First-principles data

r2SCAN ΔSCF on r2SCAN+rVV10 geometries gives a surface Ir atom (bonded to 9 Ir, and to O of the adsorbate; 0.1 Å above the adsorbate-free surface's top heavy atom; one of 4 alike) beside the adsorbed product of the step O2 → O* + O* (O2 dissociates at its O-O bond) on bare Ir(111) surface (adsorbate coverage of 0.98 per nm²) (remark: the product may have lower forms) an E_B(Ir 4f7/2) (E_F = 0, calibrated to one experimental line) of 60.55 eV, an Ir 4f7/2 binding energy shift relative to the substrate peak of -0.26 eV, an initial-state component of the Ir 4f7/2 binding energy shift with respect to the substrate line of -0.26 eV and a screening component of the substrate-referenced iridium 4f7/2 binding-energy shift of 0.00 eV.